Crystal & Symmetry & Case & Functional & max. atomic spin moment m$_s$ [Bohr magnetons] \\
\hline
F4 K1 Sm1 & Pnma & (001) surface, film thickness 7.7 Å & HSE06 & 4.881 \\